DFT results

We ran DFT-PBEsol on Ga4AlN4As (I-4m2) (at 20 GPa) and found that its frequency of the lowest Γ-point optical mode (negative values denote imaginary frequencies) is 50.14 cm^-1. When LaGaCO (R-3m) is calculated with SevenNet-l3i5+D3(BJ) (machine-learned potential), the single-crystal elastic constant C44 is 68.48 GPa, the Poisson's ratio νH in the Hill approximation is 0.304, the longitudinal wave velocity of the polycrystalline aggregate is 5.805 km s⁻¹, the polycrystalline transverse sound velocity is 3.082 km s⁻¹ and the Debye temperature (elastic) is 411.9 K. When barium palladium oxide (Ba3PdO4) (I4/mmm) is calculated with DFT-HSE06, the theoretical minimum vertical band gap is 3.629 eV. When InB3N4 (Cm) ((001)-plane biaxial strain: +1%, cell clamped out of plane) is calculated with evGW@r²SCAN, the theoretical minimum vertical band gap is 1.955 eV. We ran HSEsol on Zr3In2Al (P4/mmm) and found that its atomic volume is 20 Å^3/atom. We ran DFT-PBEsol on potassium lithium sulfide (KLiS) (P4/nmm) and found that its single-crystal elastic constant C33 is 45.96 GPa, its single-crystal elastic constant C44 is 16.24 GPa, its Poisson's ratio νH in the Hill approximation is 0.240, its longitudinal wave velocity of the polycrystalline aggregate is 5.221 km s⁻¹, its polycrystalline transverse sound velocity is 3.052 km s⁻¹ and its Debye temperature (elastic) is 365.1 K. We ran r²SCAN+rVV10 on Ga3Al2P4Bi (R3m) and found that its heat of formation is -0.4 eV atom⁻¹. When scandium indium aluminum nitride (Sc2InAl2N5) (R-3m) is calculated with PET-OMAD-S (machine-learned potential), the atomic volume is 10 Å^3/atom. When strontium silver oxide (SrAgO2) (P4/mmm) (uniaxial strain ε = -0.8% along [001]) is calculated with DFT (LDA), the frequency of the lowest Γ-point optical mode (negative values denote imaginary frequencies) is 83.06 cm^-1. We ran PBEsol+U on strontium vanadium oxide (Sr3VO4) (P2/c) and found that its theoretical minimum vertical band gap is 2.175 eV. When ZnSiP2 (I-42d) is measured, the band gap is 2.13 eV (77 K, pseudodirect, possibly indirect or defect-related; E perpendicular to c, absorption). We ran HSE12s on chalcopyrite ZnSiP2 (I-42d) and found that its theoretical bandgap is 2.0 eV. We ran PET-OMAD-S+D3(BJ) (machine-learned potential) on Cs2SrZn2Se2S2 (C2/m) and found that its G_Hill is 19.49 GPa, its VRH-averaged elastic modulus E is 48.81 GPa, its highest Γ-point phonon frequency of the simulation cell is 322.4 cm^-1, its excess enthalpy over a mechanical mixture of C2/m Cs2SrZn2Se4 and C2/m Cs2SrZn2S4 is -6.161 meV atom⁻¹, its Poisson's ratio νH in the Hill approximation is 0.252 and its longitudinal wave velocity of the polycrystalline aggregate is 3.483 km s⁻¹. We ran DFT-HSE06 on mercury vanadium oxide (HgV2O6) (C2/m) and found that its theoretical minimum vertical band gap is 4.252 eV. When YLuH4S4Cl2 (Pm) is calculated with AM05, the excess enthalpy over a mechanical mixture of P21/m LuH2S2Cl and P21/m YH2S2Cl is 0.935 meV atom⁻¹. When BaAg2SiTe4 (I222) is calculated with DFT-PBEsol, the heat of formation is -0.5 eV atom⁻¹. When RbH2SI (Pmma) is calculated with PBEsol+SOC, the effective mass of electrons is 0.39 m_0.